First-principles data

formula  space group  theory  remark  result
TlHoTe2  R-3m  r2SCAN+rVV10 shifted to the HSE06 gap  4f levels left out  calculated excess of the optical onset over the energy gap 1.54 eV; E_onset (direct absorption, α = 10/μm) 2.99 eV; direct-transition absorption coefficient α(589 nm) 0.0097 per μm; maximum theoretical PV efficiency for a 0.5-micrometer-thick absorber (direct absorption only) 3.9 %
Al2AmS4  Cccm  r2SCAN shifted to the HSE06 gap  -  calculated excess of the optical onset over the energy gap 0.17 eV; E_onset (direct absorption, α = 10/μm) 3.14 eV; direct-transition absorption coefficient α(589 nm) 0.00 per μm; maximum theoretical PV efficiency for a 0.5-micrometer-thick absorber (direct absorption only) 12.5 %
CuUCl6  Cm  r2SCAN+rVV10 shifted to the HSE06 gap  -  calculated excess of the optical onset over the energy gap 0.03 eV; E_onset (direct absorption, α = 10/μm) 2.61 eV; direct-transition absorption coefficient α(589 nm) 0.00 per μm; maximum theoretical PV efficiency for a 0.5-micrometer-thick absorber (direct absorption only) 11.2 %
Ca2ScNpN4  P2/m  r2SCAN shifted to the HSE06 gap  -  calculated excess of the optical onset over the energy gap 0.01 eV; E_onset (direct absorption, α = 10/μm) 2.55 eV; direct-transition absorption coefficient α(589 nm) 5.6 per μm; maximum theoretical PV efficiency for a 0.5-micrometer-thick absorber (direct absorption only) 28.6 %
IrSe2F  C2/m  r2SCAN shifted to the HSE06 gap  -  calculated excess of the optical onset over the energy gap 0.31 eV; E_onset (direct absorption, α = 10/μm) 1.96 eV; maximum theoretical PV efficiency for a 0.5-micrometer-thick absorber (direct absorption only) 23.6 %
RbAgSe  P63/mmc  r2SCAN+rVV10 shifted to the HSE06 gap  -  calculated excess of the optical onset over the energy gap 0.01 eV; E_onset (direct absorption, α = 10/μm) 2.25 eV; direct-transition absorption coefficient α(589 nm) 8.5 per μm; maximum theoretical PV efficiency for a 0.5-micrometer-thick absorber (direct absorption only) 32.7 %
SrPtRhO6  P312  r2SCAN shifted to the HSE06 gap  -  calculated excess of the optical onset over the energy gap 0.13 eV; E_onset (direct absorption, α = 10/μm) 0.92 eV; direct-transition absorption coefficient α(589 nm) 7.7 per μm; maximum theoretical PV efficiency for a 0.5-micrometer-thick absorber (direct absorption only) 16.7 %
K4SnSe4  Pnma  r2SCAN+rVV10 shifted to the HSE06 gap  -  calculated excess of the optical onset over the energy gap 0.07 eV; E_onset (direct absorption, α = 10/μm) 3.21 eV; direct-transition absorption coefficient α(589 nm) 0.00 per μm; maximum theoretical PV efficiency for a 0.5-micrometer-thick absorber (direct absorption only) 8.0 %
Ca3NbAs3O  Pnma  r2SCAN shifted to the HSE06 gap  -  calculated excess of the optical onset over the energy gap 0.08 eV; E_onset (direct absorption, α = 10/μm) 2.11 eV; direct-transition absorption coefficient α(589 nm) 9.4 per μm; maximum theoretical PV efficiency for a 0.5-micrometer-thick absorber (direct absorption only) 24.4 %
CePu2O6  P-3m1  r2SCAN shifted to the HSE06 gap  -  calculated excess of the optical onset over the energy gap 0.39 eV; E_onset (direct absorption, α = 10/μm) 2.65 eV; direct-transition absorption coefficient α(589 nm) 0.00 per μm; maximum theoretical PV efficiency for a 0.5-micrometer-thick absorber (direct absorption only) 9.8 %
V(SH)S  P21/m  r2SCAN+rVV10 shifted to the HSE06 gap  -  calculated excess of the optical onset over the energy gap 0.09 eV; E_onset (direct absorption, α = 10/μm) 2.12 eV; direct-transition absorption coefficient α(589 nm) 8.6 per μm; maximum theoretical PV efficiency for a 0.5-micrometer-thick absorber (direct absorption only) 26.7 %
AgScHfS4  Imma  r2SCAN shifted to the HSE06 gap  -  calculated excess of the optical onset over the energy gap 0.17 eV; E_onset (direct absorption, α = 10/μm) 3.01 eV; direct-transition absorption coefficient α(589 nm) 2.6 per μm; maximum theoretical PV efficiency for a 0.5-micrometer-thick absorber (direct absorption only) 24.1 %